First-principles data

With r2SCAN, we obtain for Ca on Ga's site in β-Ga2O3 (C2/m) (charge -1, on the Ga site with 6 O at 1.94 to 2.07 Å) (remark: such values missed their lab check, which had only other elements) an initial-state Ga 2p core-level shift (CLS) in binding energy vs. pristine bulk, mean over 2 atoms 3.1 Å from the defect centre of -0.50 eV, an initial-state Ga 2p core-level shift (CLS) in binding energy vs. pristine bulk, mean over 2 atoms 3.2 Å from the defect centre of -0.43 eV, a Ga 2p BE(defective) − BE(pristine), initial state only, 2-atom mean for the lower-valued of 2 kinds of site at 3.3 Å from the defect centre of -0.41 eV, an initial-state Ga 2p core-level shift (CLS, binding-energy scale) from pristine bulk for one atom in the shell 3.3 Å from the defect center, higher in value of the shell's 2 site classes of -0.35 eV and a defect-induced change in the 2p binding energy of one gallium atom 3.4 Å from the center of the defect (initial-state model, relative to the perfect crystal) of -0.49 eV.
Calculations on the reaction 1/2 I2(g) → I(surface) on Cu(110) + 1.4 I/nm² (adsorbed on the bare surface) (periodic surface cell, 0.72 nm² in area) with rev-vdW-DF2//r2SCAN+rVV10 (remark: r2SCAN+rVV10 missed its lab check) yield an average reaction energy from zero to this coverage of -1.91 eV.
With r2SCAN molecular dynamics, we obtain for one impact of a neutral 25 eV Ar atom on H/Si(100)-(2×1) (two H per dimer, one on each atom) (incident along the normal, on a line that passes 1.92 Å from Si 1.2 Å below the top and 0.14 Å from Si 2.5 Å below the top, slab at 0 K, depths below the host's highest atom, negative above it) (remark: one trajectory, not a mean) a distance from the projectile to the nearest atom at 1.2 fs of 3.02 angstrom, a distance from the projectile to the nearest atom at 7.1 fs of 2.81 angstrom, a distance from the projectile to the nearest atom at 13 fs of 2.75 angstrom, a distance from the projectile to the nearest atom at 19 fs of 2.77 angstrom, a distance from the projectile to the nearest atom at 25.1 fs of 2.37 angstrom and a distance from the projectile to the nearest atom at 31.7 fs of 1.98 angstrom.
Calculations on NMe2Pr adsorbed on α-cristobalite SiO2(101) with 4.9 single silanols per nm² (coverage 0.61 per nm², intact) with r2SCAN+rVV10 yield a length of the shortest O-H···N H-bond, measured from the surface H atom to the acceptor of 1.59 angstrom and a largest C-N bond length change, adsorbed minus free molecule of 0.016 angstrom.